Fe5Ni (space group C2/m); HSE06 (remark: not the ground state); DOS within ~0.2 eV of E$_F$ 0.365 states/eV per atom; near-E$_F$ spin polarization -49.87 %; largest atomic spin magnetic moment 2.956 Bohr magnetons
cesium tantalum bromide (Cs$_2$TaBr$_6$) (space group #164), (0001)-oriented surface, d$_{slab}$ = 12.5 Å; r2SCAN+SOC; DOS within ~0.2 eV of E$_F$ 0.994 states/eV per atom
intermetallic Mg$_4$Rh$_3$Cu (space group #139); HISS; DOS within ~0.2 eV of E$_F$ 0.224 states/eV per atom
(11$\bar{2}$0) intermetallic BaPd$_2$Au surface (space group #166), d$_{slab}$ = 6.9 Å; SCAN+rVV10; DOS within ~0.2 eV of E$_F$ 0.383 states/eV per atom
(1 1 0) intermetallic Pt$_5$Al surface (space group #123), d$_{slab}$ = 5.9 Å; mBEEF; DOS within ~0.2 eV of E$_F$ 1.048 states/eV per atom
(1 1 0) intermetallic Ni$_5$CuAl$_4$ surface (space group #123), d$_{slab}$ = 6.1 Å; HSE06; DOS within ~0.2 eV of E$_F$ 0.435 states/eV per atom
indium gold zirconium telluride (InAuZrTe$_3$), (010)-cut slab, around 8 Å in thickness, indices relative to the ordered structure's axes, outermost In exchanged for Ag; PBEsol; DOS within ~0.2 eV of E$_F$ 0.312 states/eV per atom
YZrBi (space group P4/nmm), (100) surface, 10.8 Å film; PBEsol; DOS within ~0.2 eV of E$_F$ 1.056 states/eV per atom
La$_3$PAs$_2$ (space group #71); BEEF-vdW; DOS within ~0.2 eV of E$_F$ 0.059 states/eV per atom
Ni2AuInSb (space group P3m1); r2SCAN+rVV10; DOS within ~0.2 eV of E$_F$ 0.380 states/eV per atom
ZrNiAl-type LaPdSn; WC; DOS within ~0.2 eV of E$_F$ 0.317 states/eV per atom
(1 0 0) intermetallic HfPd$_2$Cu surface (space group #139), d$_{slab}$ = 5.9 Å; PBEsol; DOS within ~0.2 eV of E$_F$ 1.029 states/eV per atom
RuPtP (space group F-43m), (110) surface, 11.8 Å film; HSE06 (remark: doubtful); DOS within ~0.2 eV of E$_F$ 0.342 states/eV per atom
CaAuBi (space group F-43m), (110) surface, 19.4 Å film; PBEsol; DOS within ~0.2 eV of E$_F$ 0.181 states/eV per atom
(1 1 0) intermetallic CaHf$_4$Zn$_5$ surface (space group #123), d$_{slab}$ = 9.4 Å; r2SCAN; DOS within ~0.2 eV of E$_F$ 0.679 states/eV per atom
TiRuRhAl (space group F-43m), (110) surface, 4.3 Å film; r2SCAN+rVV10; DOS within ~0.2 eV of E$_F$ 0.641 states/eV per atom